Computed values

r²SCAN predicts that an In vacancy defect neighboring As-site S in CuAu-I ordered In0.5Ga0.5As (alternating In and Ga (001) planes (real alloy largely random), charge state -2) (remark: such values missed their lab check, which had only other elements; one k-point can split like atoms by about 0.3 eV) has an initial-state Ga 2p binding-energy shift from the perfect crystal (mean over 2 atoms 3.1 Å from the defect's centre) of -0.09 eV, an initial-state In 3d binding-energy shift from the perfect crystal (one atom 3.1 Å from the defect's centre) of 0.01 eV, an initial-state Ga 2p binding-energy shift from the perfect crystal (mean over 2 atoms 4.2 Å from the defect's centre) of -0.55 eV, an initial-state In 3d binding-energy shift from the perfect crystal (mean over 2 atoms 4.2 Å from the defect's centre) of -0.51 eV, an initial-state Ga 2p binding-energy shift from the perfect crystal (one atom 4.3 Å from the defect's centre) of -0.56 eV and an initial-state Ga 2p binding-energy shift from the perfect crystal (one atom 4.4 Å from the defect's centre) of -0.58 eV.

r²SCAN predicts that S on O's site next to interstitial Ga in beta-Ga2O3 (space group C2/m) (charge +3, on the Ga site with 4 O at 1.84 to 1.87 Å and the O site with 3 Ga at 1.84 to 1.94 Å) (remark: such values missed their lab check, which had only other elements) has an initial-state Ga 2p binding-energy shift from the perfect crystal (one atom 0.4 Å from the defect's centre) of 1.27 eV, an initial-state Ga 2p binding-energy shift from the perfect crystal (one atom 2.6 Å from the defect's centre) of 1.38 eV, an initial-state Ga 2p binding-energy shift from the perfect crystal (one atom 2.9 Å from the defect's centre) of 1.88 eV, an initial-state Ga 2p binding-energy shift from the perfect crystal (one atom 4.3 Å from the defect's centre) of 1.20 eV, an initial-state Ga 2p binding-energy shift from the perfect crystal (one atom 4.5 Å from the defect's centre) of 1.95 eV and an initial-state Ga 2p binding-energy shift from the perfect crystal (one atom 5.0 Å from the defect's centre) of 0.90 eV.

r²SCAN gives Zn on Ga's site next to interstitial F in wurtzite GaN (space group P63mc) (charge 0) (remark: such values missed their lab check, which had only other elements) an initial-state Ga 2p binding-energy shift from the perfect crystal (one atom 2.9 Å from the defect's centre) of -0.10 eV, an initial-state Ga 2p binding-energy shift from the perfect crystal (mean over 2 atoms 3.1 Å from the defect's centre) of 0.26 eV, an initial-state Ga 2p binding-energy shift from the perfect crystal (one atom 3.3 Å from the defect's centre, the lower in value of 2 sorts there) of -0.11 eV, an initial-state Ga 2p binding-energy shift from the perfect crystal (one atom 3.3 Å from the defect's centre, the higher in value of 2 sorts there) of 0.24 eV, an initial-state Ga 2p binding-energy shift from the perfect crystal (one atom 3.4 Å from the defect's centre) of -0.16 eV and an initial-state Ga 2p binding-energy shift from the perfect crystal (one atom 3.6 Å from the defect's centre, the lower in value of 2 sorts there) of -0.11 eV.

r²SCAN predicts that Zn on Ga's site next to a vacancy of P in zinc-blende GaP (space group F-43m) (charge 0) (remark: such values missed their lab check, which had only other elements; one k-point can split like atoms by about 0.3 eV) has an initial-state Ga 2p binding-energy shift from the perfect crystal (mean over 2 atoms 2.8 Å from the defect's centre) of 0.57 eV, an initial-state P 2p binding-energy shift from the perfect crystal (mean over 3 atoms 2.9 Å from the defect's centre) of -0.26 eV, an initial-state Ga 2p binding-energy shift from the perfect crystal (one atom 3.3 Å from the defect's centre) of 0.78 eV, an initial-state P 2p binding-energy shift from the perfect crystal (mean over 2 atoms 3.9 Å from the defect's centre) of 0.08 eV, an initial-state P 2p binding-energy shift from the perfect crystal (mean over 2 atoms 4.0 Å from the defect's centre) of -0.04 eV and an initial-state P 2p binding-energy shift from the perfect crystal (mean over 2 atoms 4.1 Å from the defect's centre) of 0.22 eV.

r²SCAN gives an As vacancy defect neighboring Ga-site Mg in zinc-blende GaAs (charge state +2) (remark: such values missed their lab check, which had only other elements; one k-point can split like atoms by about 0.3 eV) an initial-state Ga 2p binding-energy shift from the perfect crystal (mean over 3 atoms 3.7 Å from the defect's centre) of 1.10 eV and an initial-state Ga 2p binding-energy shift from the perfect crystal (mean over 3 atoms 4.9 Å from the defect's centre) of 0.25 eV.